DFT results

Na2Te(110) slab (Fm-3m, No. 225), 10.4 Å film by revPBE+D3(BJ) → EA 2.3 eV
YBr (P-3m1, No. 164), yttrium-site lanthanum, 12.5% La by r2SCAN+D3(BJ) (remark: doubtful: the cells may differ in a second way, such as a distortion that only some of them made, so their differences needn't come from the stated change) → cell length a 3.788 Å, ⟨d⟩ from the doped site to its 3 NNs 3.071 Å, volume change per atom 1.858 %
CsCl-type InRh(110) slab (Pm-3m, No. 221), 11.3 Å film by PBEsol → average DOS within approximately ±0.2 eV of the Fermi level 0.408 states/eV per atom
Sn4PbTe5(110) slab (I4/mmm, No. 139), 6.4 Å film by HSE06 → calculated min. direct gap 1.102 eV
Co12MgLiP8 (P-6m2, No. 187) by PET-OMat-S (machine-learned potential) → elastic tensor component C44 95.27 GPa, frequency of the highest optical mode at Γ in the computed cell 458.7 cm^-1, mixing energy relative to MgCo6P4 and LiCo6P4 in the P-6m2 structure -1.489 meV per atom, Voigt-Reuss-Hill Poisson ratio ν_VRH 0.284, longitudinal sound velocity vl (polycrystalline) 7.023 km s⁻¹, transverse wave speed cT in a polycrystalline solid 3.858 km s⁻¹
WHfC (P3m1, No. 156) by PBE (remark: doubtful: it includes the strain energy of another functional's geometry) → E_f -0.4 eV atom⁻¹
ordered MoS0.5Se1.5 (P3m1, No. 156) by PBE+D3(BJ) → calculated widest DOS gap near the Fermi level EF 0.514 eV, calculated gap between the highest occupied and lowest unoccupied levels 0.514 eV
GaInScN3 (P3m1, No. 156), neutral gallium self-interstitial, 24-atom cell, from the pure elements by SevenNet-0 (machine-learned potential) → defect formation enthalpy ΔHf 3.4 eV